First-principles data

Within PBEsol on r²SCAN+rVV10 geometries, SrTiO₃ (perovskite, 4 f.u. cell, 1 Hf in place of Ti) ((001) epilayer with -3% biaxial strain, sp. gr. P4, pseudocubic a ≤ b) (remark: this method missed its lab check; for one orientation of the dopants) is found to have an electronic contribution to the permittivity along a of 5.68, a high-frequency relative permittivity ε∞ in the b direction of 5.68 and an ε^∞_cc of 5.31.
a (001) superlattice of anatase TiO2 and GeO2 (1 and 1 cation planes in turn, stress-free, space group I-4m2, the ideal anatase cell's axes a ≤ b) was studied in LDA (remark: the same calculation in PBEsol on the r2SCAN+rVV10 structure missed its lab check), where its electronic contribution to the permittivity along a equals 5.26, its high-frequency relative permittivity ε∞ in the b direction equals 5.26 and its ε^∞_cc equals 5.31.
Within LDA, a periodic stack of TiO₂ and SnO₂ (001) layers sharing one rutile lattice (alternating 2 and 1 cation layers, zero stress, space group P21/c, ideal rutile axes with a ≤ b) (remark: the same calculation in PBEsol on the r2SCAN+rVV10 structure missed its lab check; the rutile cell can't hold a distortion that may lower it; its symmetry isn't settled) is found to have an electronic contribution to the permittivity along a of 6.26, a high-frequency relative permittivity ε∞ in the b direction of 6.26 and an ε^∞_cc of 7.04.
a (111) superlattice of perovskite SrTiO3 and SrSnO3 (2 and 2 cation planes in turn, stress-free, space group Pc, pseudocubic axes a ≤ b ≤ c) was studied in PBEsol (remark: the same calculation in PBEsol on the r2SCAN+rVV10 structure missed its lab check), where its electronic contribution to the permittivity along a equals 5.10, its high-frequency relative permittivity ε∞ in the b direction equals 5.13 and its ε^∞_cc equals 5.13.
anatase TiO2 ((112) film at +0.5% biaxial strain, space group C2/c, the ideal anatase cell's axes a ≤ b) was studied in PBEsol on r²SCAN+rVV10 geometries (remark: this method missed its lab check), where its electronic contribution to the permittivity along a equals 6.88, its high-frequency relative permittivity ε∞ in the b direction equals 6.88 and its ε^∞_cc equals 6.30.
Within LDA, Ruddlesden-Popper Sr4Ti3O10 ((001) film at -0.5% biaxial strain, space group Cmce, the ideal Ruddlesden-Popper cell's axes a ≤ b) (remark: the same calculation in PBEsol on the r2SCAN+rVV10 structure missed its lab check) is found to have an electronic contribution to the permittivity along a of 5.78, a high-frequency relative permittivity ε∞ in the b direction of 5.78 and an ε^∞_cc of 5.52.
Within PBEsol, perovskite-phase SrTiO₃ with Y occupying 1 of the Sr sites and Al occupying 1 of the Ti sites in 8 formula units (SQS, no configurational averaging, zero stress, space group: P1, pseudocubic axes: a ≤ b ≤ c) (remark: the same calculation in PBEsol on the r2SCAN+rVV10 structure missed its lab check) is found to have an electronic contribution to the permittivity along a of 5.89, a high-frequency relative permittivity ε∞ in the b direction of 5.90 and an ε^∞_cc of 5.75.
Within PBEsol, the Ruddlesden-Popper phase Ba₃Ti₂O₇ (epitaxial (001) film at -2% misfit strain, I4/mmm symmetry, axes referred to the undistorted Ruddlesden-Popper cell, a ≤ b) (remark: the same calculation in PBEsol on the r2SCAN+rVV10 structure missed its lab check) is found to have an electronic contribution to the permittivity along a of 5.86, a high-frequency relative permittivity ε∞ in the b direction of 5.86 and an ε^∞_cc of 5.43.
rutile TiO2 with 1 Y for Ti and 1 Ta for Ti in 16 formula units (lowest arrangement found, stress-free, space group Cm, the ideal rutile cell's axes a ≤ b) was studied in PBEsol (remark: the same calculation in PBEsol on the r2SCAN+rVV10 structure missed its lab check; the rutile cell can't hold a distortion that may lower it), where its electronic contribution to the permittivity along a equals 6.87, its high-frequency relative permittivity ε∞ in the b direction equals 6.87 and its ε^∞_cc equals 7.92.
anatase TiO2 with 1 Sr for Ti and 1 O vacancy in 8 formula units (lowest arrangement found, stress-free, space group P1, the ideal anatase cell's axes a ≤ b) was studied in LDA (remark: the same calculation in PBEsol on the r2SCAN+rVV10 structure missed its lab check; the anatase cell is probably only metastable; the anatase cell is partly reconstructed), where its electronic contribution to the permittivity along a equals 5.87, its high-frequency relative permittivity ε∞ in the b direction equals 5.28 and its ε^∞_cc equals 5.60.
Al-substituted rutile TiO₂ (16-f.u. supercell, 2 Al_Ti, 1 oxygen vacancy) ((101) epilayer commensurately strained on RuO₂, most stable atomic arrangement identified, sp. gr. P1, crystallographic axes of ideal rutile) was studied in PBEsol on r²SCAN+rVV10 geometries (remark: this method missed its lab check; the rutile cell can't hold a distortion that may lower it; for one orientation of the dopants), where its electronic contribution to the permittivity along a equals 6.37, its high-frequency relative permittivity ε∞ in the b direction equals 6.20 and its ε^∞_cc equals 7.68.
anatase TiO₂ with zinc replacing 1 of the titanium atoms and 1 zinc interstitial in every 8 formula units (lowest-energy config. found, stress σ = 0, s.g. P1, ideal anatase axes a ≤ b) was studied in r²SCAN+rVV10 (remark: not checked against measurements; from finite fields, so perhaps 2-3% low), where its electronic contribution to the permittivity along a equals 5.78, its high-frequency relative permittivity ε∞ in the b direction equals 5.52 and its ε^∞_cc equals 5.39.